First-principles data

rhombohedral Ca4Cu3P3 in No. 160 by r2SCAN meta-GGA => net moment 0.00 μB/atom
tetragonal Pd4P in No. 97 by r2SCAN meta-GGA => net moment 0.00 μB/atom
1T-hafnium ditelluride by r²SCAN+rVV10 => net moment 0.00 μB/atom
hexagonal Li3BO3 (lithium orthoborate) in No. 176 by r²SCAN+rVV10 => net moment 0.00 μB/atom
orthorhombic AgHgSeBr in No. 51 by r²SCAN+rVV10 => net moment 0.00 μB/atom
cubic Mg3HgTe4 in No. 215 by r²SCAN+rVV10 => net moment 0.00 μB/atom
orthorhombic NiIn4 in No. 65 by r2SCAN meta-GGA => net moment 0.00 μB/atom
rhombohedral MgZn4Cl10 in No. 166 by r²SCAN+rVV10 => net moment 0.00 μB/atom
NbOF3 in R32 by r²SCAN+rVV10 => net moment 0.00 μB/atom
KLaCu4 in P6/mmm by DFT (PBE) => net moment 0.00 μB/atom
BaRu2GeAs in I4mm by r2SCAN meta-GGA => net moment 0.00 μB/atom
alpha-RhBi2 by r2SCAN meta-GGA => net moment 0.00 μB/atom
Y3BiO4Br4 in P4mm by r2SCAN meta-GGA => net moment 0.00 μB/atom
CeZrNi2 in Pmmn by r2SCAN meta-GGA (remark: the magnetic order is undecided) => net moment 0.17 μB/atom
hexagonal HfAlB4 in No. 191 by r2SCAN meta-GGA => net moment 0.00 μB/atom
SrLaGe in Pnma by r2SCAN meta-GGA (remark: the magnetic order is undecided) => net moment 0.12 μB/atom